Computed values

Formula & Space group & Case & Theory & Remark & E_surf [J/m²] \\
\hline
Sc4BBi2(001) & I4/mmm & 15.0 Å thick film & HSE06 hybrid DFT & doubtful: it includes the strain energy of another functional's geometry & 0.52 \\
Li2O(001) & P4_2/mnm & 13.8 Å thick film & r2SCAN meta-GGA & - & 1.30 \\
In3Sn(100) & I4/mmm & 9.4 Å thick film & HISS & doubtful: it includes the strain energy of another functional's geometry & 0.44 \\
ordered TiGe0.5Si1.5(110) & Pmm2 & 4.5 Å thick film & r2SCAN meta-GGA & - & 1.24 \\
CoPd & P-6m2 & (11-20) surface, 5.3 Å film & HSE12s & doubtful: it includes the strain energy of another functional's geometry & 1.24 \\
K2TlBr3(001) & Immm & 7.0 Å thick film & WC & doubtful: it includes the strain energy of another functional's geometry & 0.22 \\
YFe4Ge2(100) & P4_2/mnm & 10.7 Å thick film & HSE06 hybrid DFT & doubtful: it includes the strain energy of another functional's geometry & 1.78 \\
MgCu2SiSSe3(010) & Cm & 11.9 Å thick film & SCAN+rVV10 & doubtful: it includes the strain energy of another functional's geometry & 0.71 \\